First-principles data

[r2SCAN+rVV10] Zr2Se (110) (Pnnm)/AlAs (110) (F-43m) stack (remark: this method failed a lab check: work of separation): work of separation per unit area = 2.05 J m⁻²
[r2SCAN+rVV10] BN/MoS2 vdW heterojunction: interface binding energy = 17.6 meV Å⁻², interface spacing = 3.39 angstrom, interfacial dipole = -0.170 eV
[r2SCAN] Ca6N3ClF2 (P-3m1), (0001) surface plane: surface energy per unit area = 0.68 J m⁻²
[a dielectric-dependent hybrid+SOC] CaZrO3–La0.5Y0.5Sc0.5Lu0.5O3 heterointerface on a (001) PrScO3 substrate (remark: this method failed a lab check: barrier for electrons): Ec(second layer) - Ec(first layer) = 1.16 eV
[r2SCAN+rVV10 with HSE06 band edges] BaSnO3 (110) (Pm-3m) covered by CaZn2As2 (10-11) (P-3m1): Ev(film) - Ev(substrate) = 3.18 eV, Ec(film) - Ec(substrate) = 1.81 eV
[r2SCAN+rVV10] SrMg2Sb2 (10-11) (P-3m1)/InN (10-10) (P63mc) stack: work of separation per unit area = 1.25 J m⁻², shortest interfacial contact distance = 1.99 angstrom, interfacial dipole = -0.981 eV
[r2SCAN+rVV10] TaRuSb (110) (F-43m)/InGaAs2 (112) (P-4m2) [zincblende (110)] stack, lattice match 2: work of separation per unit area = 2.09 J m⁻², shortest interfacial contact distance = 2.48 angstrom, interfacial dipole = 0.357 eV
[r2SCAN+rVV10 with HSE06 band edges] ZrCoBi (100) (F-43m) covered by CaB2O4 (101) (Pbcn): Ev(film) - Ev(substrate) = -4.32 eV, Ec(film) - Ec(substrate) = 1.61 eV
[r2SCAN+rVV10 with HSE06 band edges] BaTiO3 (11-20) (R3m) covered by SiO2 (100) (P41212), lattice match 2: Ev(film) - Ev(substrate) = -1.33 eV, Ec(film) - Ec(substrate) = 2.56 eV
[r2SCAN+rVV10 with HSE06 band edges] GeAsSe (001) (Pnna) covered by TmN (100) (Fm-3m) (remark: 4f levels left out): Ev(film) - Ev(substrate) = 1.34 eV, Ec(film) - Ec(substrate) = -0.000746 eV
[r2SCAN] LaTiGe3 (P63/mmc), (10-12) surface plane: work function Φ = 3.91 eV
[r2SCAN with HSE06 band edges] Re3Y on amorphous HfO2 (remark: a learned potential made the glass; doubtful): EF − Ev at the interface = 4.37 eV
[r2SCAN+rVV10 with HSE06 band edges] HfSiO4 (100) (I41/amd) covered by BaZnO2 (10-10) (P3121): Ev(film) - Ev(substrate) = 1.41 eV, Ec(film) - Ec(substrate) = -1.89 eV
[r2SCAN+rVV10 with HSE06 band edges] PbTiO3 (100) (Pm-3m) covered by BaTe3 (001) (P-421m): Ev(film) - Ev(substrate) = -0.557 eV, Ec(film) - Ec(substrate) = -1.88 eV
[r2SCAN+rVV10 with HSE06 band edges] Fm-3m BaTe(100) on Fm-3m TbN(100) (remark: 4f levels left out): Ev(film) - Ev(substrate) = -0.672 eV, Ec(film) - Ec(substrate) = 0.643 eV
[r2SCAN+rVV10] Pnma LaLuO3(100) on P-4m2 Si3Ge(110) [diamond structure (100)], fit 2: work of separation per unit area = 1.43 J m⁻², shortest interfacial contact distance = 1.69 angstrom, interfacial dipole = -1.89 eV
[r2SCAN+rVV10] Nb2B3 (010) (Cmcm)/NaYS2 (0001) (R-3m) stack (remark: this method failed a lab check: work of separation): work of separation per unit area = 0.668 J m⁻²
[r2SCAN+rVV10 with HSE06 band edges] InN (11-20) (P63mc) covered by SrTiO3 (110) (Pm-3m), lattice match 2: Ev(film) - Ev(substrate) = -1.41 eV, Ec(film) - Ec(substrate) = 1.24 eV
[r2SCAN] X1-lanthanum oxyorthosilicate: net spin moment = 0.00 μB/atom
[r2SCAN+rVV10] LaInO3 (110) (Pnma)/Al4C3 (0001) (R-3m) stack: work of separation per unit area = 1.17 J m⁻², shortest interfacial contact distance = 1.84 angstrom, interfacial dipole = -1.14 eV
[r2SCAN+rVV10 with HSE06 band edges] HfO2 (001) (P42/nmc) covered by SrO (100) (Fm-3m), lattice match 2: Ev(film) - Ev(substrate) = 2.65 eV, Ec(film) - Ec(substrate) = 1.12 eV
[r2SCAN+rVV10] Fm-3m TiN(100) on P21/c Ba3As14(001) (remark: this method failed a lab check: work of separation): work of separation per unit area = 0.606 J m⁻²
[r2SCAN+rVV10 with HSE06 band edges] AgCoO2 (10-10) (P63/mmc) covered by SiGe (110) (F-43m): Ev(film) - Ev(substrate) = 1.42 eV, Ec(film) - Ec(substrate) = -0.368 eV
[r2SCAN] film of ScV on a-Al2O3 (remark: a learned potential made the glass): vacuum work function of the separated metal slab = 3.11 eV, work of separation with slabs frozen at the interface geometry = 3.81 J m⁻²